Computed values

| Crystal | Symmetry | System | Functional | Remark | Nominal tensile strain at the stress maximum [%] |
|---|---|---|---|---|---|
| SnO₂ | P4₂/mnm | rutile-type structure, in tension along [001], other stresses relaxed | DFT (r2SCAN) | not checked against measurements; in r2SCAN an instability sets in before the peak | 27.5 |
| ZnTe | F4̄3m | in tension along [110], other stresses relaxed | DFT-PBEsol | not checked against measurements | 25 |